{"formula": "IrAl", "sg": "Pm-3m", "case": "(210) surface, outer planes as cut: Al/Ir/Al/Ir at depths of 0.0/0.7/1.3/2.0 Å", "xc": "rev-vdW-DF2", "remark": "not checked against measurements", "work function φ [eV]": 4.3}
{"formula": "the transition state of the gas-phase addition MoOCl3 + SiH4 → Mo(SiH3)(OH)Cl3", "case": "doublet path", "xc": "ωB97X-D3(BJ)", "imaginary-mode wavenumber (magnitude) [1/cm]": 1477, "Mo–H bond length (additional bond between the reactants) [Å]": 1.86, "Mo-H Mayer bond order (extra bond between the reactants)": 0.22, "q_Hirshfeld (first reactant fragment) [e]": -0.12, "fragment spin population of reactant 1": 1.01}
{"formula": "SiH2F(ads) → SiH2(ads) + F(ads) on C54-TiSi2(131) (Si/Ti termination, a < b < c)", "xc": "RPBE//rev-vdW-DF2", "reaction barrier measured from the adsorbed reactant [eV]": 0.11}
{"formula": "otherwise hydrogen-covered (0001) face of 4H-SiC with bilayer steps", "case": "reaction C3H8(g) → CH(CH3)2* + H* (dissociative adsorption) at two neighbouring atoms of a step's edge (bare C and bare C), 2.62 nm² cell", "xc": "r2SCAN+rVV10", "C-C bond length of the newly formed bond in the product [Å]": 1.66, "bond distance of the new H-C bond in the product state [Å]": 1.09}